{"compound": "cubic Fe4N (100) covered by B1 HoS (100)", "method": "r2SCAN+rVV10", "work of separation W_sep [J m⁻²]": 1.94, "d_min (film–substrate) [angstrom]": 2.25, "contact potential difference Φ(HoS) − Φ(Fe4N) [eV]": -1.77}
{"compound": "Pn-3m Cu2O(110) on Fm-3m SrF2(110)", "method": "r2SCAN+rVV10", "work of separation W_sep [J m⁻²]": 1.01, "d_min (film–substrate) [angstrom]": 1.89, "dipole-induced potential shift at the interface [eV]": 1.98}
{"compound": "cubic MgS (100) covered by AlB2-type ThNi2 (10-11)", "method": "r2SCAN+rVV10", "remark": "this method failed a lab check: work of separation", "work of separation W_sep [J m⁻²]": 1.02}
{"compound": "orthorhombic LaRh (010) covered by fcc Cu (100)", "method": "r2SCAN+rVV10", "work of separation W_sep [J m⁻²]": 2.16, "d_min (film–substrate) [angstrom]": 2.61, "contact potential difference Φ(Cu) − Φ(LaRh) [eV]": 1.78}